First-principles data

When SmBS3 (Pna21) is calculated with Boltzmann equation in r²SCAN, the off-diagonal fraction κ_OD/κ_L at room temperature (BTE, r2SCAN) is 11.00 %, the κ_ph anisotropy ratio (max/min, 300 K, r2SCAN-BTE) is 1.57, the lattice contribution to the thermal conductivity along the least conducting axis at room temperature, calculated by solving the BTE with the r²SCAN functional is 1.33 W/(m·K), the mean relative phonon linewidth at room temperature (BTE, r2SCAN) is 2.80 % and the average κ_L (r2SCAN, 300 K) is 1.7 W/(m·K).
When ordered CuInTe1.5S0.5 (C2) is calculated with Boltzmann equation in r²SCAN+rVV10, the off-diagonal fraction κ_OD/κ_L at room temperature (BTE, r2SCAN) is 1.27 %, the κ_L,max/κ_L,min (r2SCAN+vdW, 300 K) is 1.08, the lattice thermal conductivity along the least conductive direction at room temperature (dispersion-corrected r2SCAN) is 5.40 W/(m·K), the average frequency-normalised phonon broadening at room temperature from r2SCAN including dispersion interactions is 1.6 % and the κ_l,avg (300 K, phonon BTE, r2SCAN) is 5.61 W/(m·K).
We ran Boltzmann equation in r²SCAN on CaY2Te4 (P2/m) and found that its off-diagonal fraction κ_OD/κ_L at room temperature (BTE, r2SCAN) is 2.81 %, its κ_ph anisotropy ratio (max/min, 300 K, r2SCAN-BTE) is 2.13, its lattice contribution to the thermal conductivity along the least conducting axis at room temperature, calculated by solving the BTE with the r²SCAN functional is 1.97 W/(m·K), its mean relative phonon linewidth at room temperature (BTE, r2SCAN) is 1.27 % and its average κ_L (r2SCAN, 300 K) is 3.24 W/(m·K).
When Cd3ZnS4 (I-42m) is calculated with Boltzmann equation in r²SCAN, the off-diagonal fraction κ_OD/κ_L at room temperature (BTE, r2SCAN) is 0.97 %, the κ_ph anisotropy ratio (max/min, 300 K, r2SCAN-BTE) is 1.10, the lattice contribution to the thermal conductivity along the least conducting axis at room temperature, calculated by solving the BTE with the r²SCAN functional is 9.04 W/(m·K), the mean relative phonon linewidth at room temperature (BTE, r2SCAN) is 0.85 % and the average κ_L (r2SCAN, 300 K) is 9.61 W/(m·K).